Calculated properties

Calculations on a neutral oxygen monovacancy in Cs8W3TeO16 (space group Pm, monoclinic) with r2SCAN yield a ΔM_tot per vacancy of 0.00 μB.
Calculations on a neutral La vacancy in NaCaLa4Pt6As6 (space group R-3) with r2SCAN yield a ΔM_tot per vacancy of 0.00 μB.
Calculations on a neutral iron monovacancy in Fe6Ni7Al14 (space group R-3, rhombohedral) with r2SCAN yield a ΔM_tot per vacancy of 1.31 μB.
With r2SCAN, we obtain for a neutral Pd vacancy in Pd5Tl3 (space group Cmcm) a ΔM_tot per vacancy of 0.00 μB.
With r2SCAN, we obtain for a neutral iron monovacancy in Fe3NiAl4 (space group Pmma, orthorhombic) a ΔM_tot per vacancy of 0.96 μB.
Calculations on a neutral osmium monovacancy in TiNiSi-type NbOsSi with r2SCAN yield a ΔM_tot per vacancy of 0.00 μB.
Calculations on a neutral platinum monovacancy in Pt8Al (space group I4/mmm, tetragonal) with r2SCAN yield a ΔM_tot per vacancy of 0.00 μB.
With r2SCAN, we obtain for a neutral nitrogen monovacancy in ScZr4N4 (space group I4/m, tetragonal) a ΔM_tot per vacancy of 0.00 μB.
With r2SCAN, we obtain for a neutral niobium monovacancy in Na3Mg2NbO6 (space group P6322, hexagonal) a ΔM_tot per vacancy of 5 μB.
Calculations on a neutral oxygen monovacancy in Tl3Lu3WO12 (space group R3, rhombohedral) with r2SCAN yield a ΔM_tot per vacancy of 0.00 μB.
With LDA, we obtain for a neutral oxygen monovacancy in K5Ba3Bi4Hf4O24 (space group P-43m, cubic) a ΔM_tot per vacancy of 0.00 μB.
Calculations on a neutral tellurium monovacancy in Ca4YSbTe4 (space group I4/m, tetragonal) with r2SCAN+rVV10 yield a ΔM_tot per vacancy of 0.00 μB.
With r2SCAN+rVV10, we obtain for a neutral silver monovacancy in AgZnInTe3 (space group Cm, monoclinic) a ΔM_tot per vacancy of 0.00 μB.
Calculations on a neutral tellurium monovacancy in sulvanite-type copper tantalum telluride with r2SCAN yield a ΔM_tot per vacancy of 0.00 μB.
With r2SCAN, we obtain for a neutral gallium monovacancy in Y3Ga3Ti2O12 (space group Ia-3d, cubic) a ΔM_tot per vacancy of -0.23 μB.
Calculations on a neutral oxygen monovacancy in GaAlO3 (space group R3c, rhombohedral) with HSE06 yield a ΔM_tot per vacancy of 0.00 μB.
With r2SCAN, we obtain for a neutral nitrogen monovacancy in Li2MgZr2N4 (space group R-3m, rhombohedral) a ΔM_tot per vacancy of 0.00 μB.
Calculations on a neutral iron monovacancy in Fe4AlSi3 (space group P4/mmm, tetragonal) with r2SCAN yield a ΔM_tot per vacancy of 1.05 μB.
With r2SCAN, we obtain for a neutral O vacancy in Ba2HfTaO6 (space group P63/mmc) a ΔM_tot per vacancy of 0.00 μB.
With r2SCAN, we obtain for a neutral Ti vacancy in Ti11GeSi4 (space group I422) a ΔM_tot per vacancy of 0.00 μB.
With r2SCAN, we obtain for a neutral oxygen monovacancy in BaLaMgAsO6 (space group F-43m, cubic) a ΔM_tot per vacancy of 0.00 μB.
Calculations on a neutral O vacancy in Ca2Ru2O7 (space group Fd-3m) with r2SCAN yield a ΔM_tot per vacancy of 0.00 μB.
With r2SCAN, we obtain for a neutral nitrogen monovacancy in lithium zirconium nitride (Li2ZrN2) (space group P-3m1, trigonal) a ΔM_tot per vacancy of 0.00 μB.
Calculations on a neutral tellurium monovacancy in RuTeSe (space group P213, cubic) with r2SCAN+rVV10 yield a ΔM_tot per vacancy of 0.00 μB.
With r2SCAN, we obtain for a neutral gallium monovacancy in Sc2CoGa (space group Fm-3m, cubic) a ΔM_tot per vacancy of 0.00 μB.
Calculations on a neutral nitrogen monovacancy in ordered Hf14.5Ti0.5O16N9 (space group Cm, monoclinic) with r2SCAN yield a ΔM_tot per vacancy of -1 μB.
Calculations on a neutral titanium monovacancy in LuScTi4Ni8Pd10 (space group P4mm, tetragonal) with r2SCAN yield a ΔM_tot per vacancy of 0.00 μB.
With r2SCAN, we obtain for a neutral indium monovacancy in Y2AuIn (space group Fm-3m, cubic) a ΔM_tot per vacancy of 0.00 μB.
With r2SCAN+rVV10, we obtain for a neutral tellurium monovacancy in Cs5LaBi4Te10 (space group C2/m, monoclinic) a ΔM_tot per vacancy of 0.00 μB.
Calculations on a neutral nickel monovacancy in La2Ni3PdSb4 (space group P4/nmm, tetragonal) with r2SCAN yield a ΔM_tot per vacancy of 0.00 μB.
Calculations on a neutral cobalt monovacancy in Mn2Co2NiRhSn2 (space group P-4m2, tetragonal) with r2SCAN yield a ΔM_tot per vacancy of -2.52 μB.
With r2SCAN, we obtain for a neutral indium monovacancy in Zr10Ni4Pt6In6Sb3Te (space group P1, triclinic) a ΔM_tot per vacancy of 0.81 μB.